1. bare Ge(001)-(2×1) surface, biaxial strain +1.5%, reaction SiH4(g) → SiH3* + H* (dissociative adsorption) at the two atoms of one dimer (bare Ge and bare Ge), 2.64 nm² cell: transition-state theory on r2SCAN+rVV10 (remark: this method missed its lab check on barriers) log₁₀ of the rate of crossing the barrier from the gas, per free site, in s⁻¹, at p = 1 Torr and T = 300 °C 1.4, log₁₀ of the rate of crossing the barrier from the gas, per free site, in s⁻¹, at p = 1 Torr and T = 400 °C 1.7, log₁₀ of the rate of crossing the barrier from the gas, per free site, in s⁻¹, at p = 1 Torr and T = 500 °C 1.9, log10 k$_{ads}$→TS (k in s⁻¹) at 300 °C 7.8, log10 k$_{ads}$→TS (k in s⁻¹) at 400 °C 8.5, log10 k$_{ads}$→TS (k in s⁻¹) at 500 °C 8.9
2. crystalline SiO$_{2}$ in the α-cristobalite form, (101) face, with 4.9 F atoms/nm², ligand transfer F* + SiCl2(CH3)2 → Cl* + SiFCl(CH3)2, which hands Cl to a top Si atom (originally bonded to 3 O and 1 F), 1.63 nm² cell: transition-state theory on rev-vdW-DF2//r2SCAN+rVV10 (remark: r2SCAN+rVV10 missed its lab check on barriers) log10 of the rate per vacant site in s⁻¹ for barrier crossing from the gas phase, 1 Torr and 150 °C -18.1, log10 of the rate per vacant site in s⁻¹ for barrier crossing from the gas phase, 1 Torr and 250 °C -14.5, log10 of the rate per vacant site in s⁻¹ for barrier crossing from the gas phase, 1 Torr and 350 °C -12.1, log10 k$_{ads}$→TS (s⁻¹) at 150 °C, adsorbed state as reactant -10.0, log10 k$_{ads}$→TS (s⁻¹) at 250 °C, adsorbed state as reactant -5.9, log10 k$_{ads}$→TS (s⁻¹) at 350 °C, adsorbed state as reactant -3.0
3. Si(100)-(2×1) passivated with one H per dimer atom (two per dimer), etch step (*Si)2(*SiH)SiH + CF2(g) → (*Si)(*SiH)SiH-CF2-*Si (CF2 inserting into the Si-Si back bond), 1.18 nm² cell: transition-state theory on r2SCAN+rVV10 (remark: this method missed its lab check on barriers) log10 of the rate per vacant site in s⁻¹ for barrier crossing from the gas phase, 1 Torr and 25 °C 0.2, log10 of the rate per vacant site in s⁻¹ for barrier crossing from the gas phase, 1 Torr and 250 °C 0.6, log10 of the rate per vacant site in s⁻¹ for barrier crossing from the gas phase, 1 Torr and 600 °C 0.9, log10 k$_{ads}$→TS (s⁻¹) at 25 °C, adsorbed state as reactant 7.6, log10 k$_{ads}$→TS (s⁻¹) at 250 °C, adsorbed state as reactant 8.8
4. otherwise H-saturated Si(001)(2×1), reaction Si2H6(g) → SiH3* + SiH3* (dissociative adsorption) at the two atoms of one dimer (bare Ge and bare Ge), 2.36 nm² cell: transition-state theory on ωB97M-V//r2SCAN+rVV10 (remark: r2SCAN+rVV10 missed its lab check on barriers) log₁₀ of the rate of crossing the barrier from the gas, per free site, in s⁻¹, at p = 1 Torr and T = 400 °C -1.8, log₁₀ of the rate of crossing the barrier from the gas, per free site, in s⁻¹, at p = 1 Torr and T = 600 °C -0.9, log₁₀ of the rate of crossing the barrier from the gas, per free site, in s⁻¹, at p = 1 Torr and T = 800 °C -0.3, log₁₀ of the rate of crossing the barrier from the gas, per free site, in s⁻¹, at p = 1 Torr and T = 1000 °C 0.1, log10 k$_{ads}$→TS (k in s⁻¹) at 400 °C 5.0, log10 k$_{ads}$→TS (k in s⁻¹) at 600 °C 6.7
5. pristine CoSi$_{2}$(111) with its top three atomic layers stacked Si/Co/Si, etch step HCl(g) → Cl (on 1 Si) + H (on 1 Co and 1 Si) (HCl breaking its H-Cl bond), 1.10 nm² cell: transition-state theory on r2SCAN+rVV10 (remark: not checked against measurements) log10 of the rate per vacant site in s⁻¹ for barrier crossing from the gas phase, 1 Torr and 25 °C 4.4, log10 of the rate per vacant site in s⁻¹ for barrier crossing from the gas phase, 1 Torr and 250 °C 3.9, log10 of the rate per vacant site in s⁻¹ for barrier crossing from the gas phase, 1 Torr and 600 °C 3.8, log10 k$_{ads}$→TS (s⁻¹) at 25 °C, adsorbed state as reactant 10.2, log10 k$_{ads}$→TS (s⁻¹) at 250 °C, adsorbed state as reactant 11.0
6. amorphous Si3N4 with 4.3 F and 4.3 NH per nm², etch step (*N)2SiF2 + H2O(g) → (*N)SiF2(OH) + *NH (H2O breaking the Si-N back bond; once the site has reacted with 1 HF), at a site where one Si atom starts bonded to F at 1.58, F at 1.58, N at 1.73, N at 1.74 Å, 1.16 nm² cell: transition-state theory on ωB97M-V//r2SCAN+rVV10 (remark: r2SCAN+rVV10 missed its lab check on barriers; its edge-sharing tetrahedra may be unusually reactive; one patch of a glass that a learned potential made; one site of one small amorphous model; the surface is metastable, as it has a lower form) log10 of the rate per vacant site in s⁻¹ for barrier crossing from the gas phase, 1 Torr and 25 °C -15.8, log10 of the rate per vacant site in s⁻¹ for barrier crossing from the gas phase, 1 Torr and 250 °C -8.2, log10 of the rate per vacant site in s⁻¹ for barrier crossing from the gas phase, 1 Torr and 600 °C -4.0, log10 k$_{ads}$→TS (s⁻¹) at 25 °C, adsorbed state as reactant -14.0, log10 k$_{ads}$→TS (s⁻¹) at 250 °C, adsorbed state as reactant -3.1, log10 k$_{ads}$→TS (s⁻¹) at 600 °C, adsorbed state as reactant 2.6
7. H-covered 4H-SiC(0001) with bilayer steps, reaction SiH2(g) + H* → SiH3* (insertion in a surface bond) at a surface C atom at a step's edge, 2.62 nm² cell: transition-state theory on ωB97M-V//r2SCAN+rVV10 with a CCSD(T) cluster correction (remark: not checked against measurements; a barrierless path may exist; a structure isn't fully relaxed) log₁₀ of the rate of crossing the barrier from the gas, per free site, in s⁻¹, at p = 1 Torr and T = 1100 °C 0.2, log₁₀ of the rate of crossing the barrier from the gas, per free site, in s⁻¹, at p = 1 Torr and T = 1350 °C 0.7, log₁₀ of the rate of crossing the barrier from the gas, per free site, in s⁻¹, at p = 1 Torr and T = 1600 °C 1.1
8. a-Al$_{2}$O$_{3}$ surface, F surface density 7.2 nm⁻², ligand transfer F* + HCl → Cl* + HF, which hands Cl to a top Al atom (originally bonded to 2 O and 2 F), 1.11 nm² cell: transition-state theory on r2SCAN+rVV10 (remark: this method missed its lab check on barriers; a lower path may exist; one patch of a glass that a learned potential made; the barrier may be largely the molecule's release from another site; the products lie above the transition state; the surface is metastable, as it has a lower form) log10 of the rate per vacant site in s⁻¹ for barrier crossing from the gas phase, 1 Torr and 150 °C 1.1, log10 of the rate per vacant site in s⁻¹ for barrier crossing from the gas phase, 1 Torr and 250 °C 1.4, log10 of the rate per vacant site in s⁻¹ for barrier crossing from the gas phase, 1 Torr and 350 °C 1.6, log10 k$_{ads}$→TS (s⁻¹) at 150 °C, adsorbed state as reactant 4.4, log10 k$_{ads}$→TS (s⁻¹) at 250 °C, adsorbed state as reactant 5.9, log10 k$_{ads}$→TS (s⁻¹) at 350 °C, adsorbed state as reactant 7.0
9. YF$_{3}$ (010), ligand transfer F* + SiCl4 → Cl* + SiFCl3, which hands Cl to a top Y atom (originally bonded to 8 F), 1.66 nm² cell: transition-state theory on HSE06-D3(BJ)//r2SCAN+rVV10 (remark: r2SCAN+rVV10 missed its lab check on barriers) log10 of the rate per vacant site in s⁻¹ for barrier crossing from the gas phase, 1 Torr and 150 °C -1.4, log10 of the rate per vacant site in s⁻¹ for barrier crossing from the gas phase, 1 Torr and 250 °C -0.9, log10 of the rate per vacant site in s⁻¹ for barrier crossing from the gas phase, 1 Torr and 350 °C -0.6, log10 k$_{ads}$→TS (s⁻¹) at 150 °C, adsorbed state as reactant 3.3, log10 k$_{ads}$→TS (s⁻¹) at 250 °C, adsorbed state as reactant 5.0, log10 k$_{ads}$→TS (s⁻¹) at 350 °C, adsorbed state as reactant 6.1